Computed values

Calculations on Mo<sub>2</sub>FePt in P4/mmm, #123 with r2SCAN yield a mean Bader atomic volume of molybdenum of 14.0 Å^3, a mean Bader atomic volume of iron of 11.8 Å^3 and a mean Bader atomic volume of platinum of 17.4 Å^3.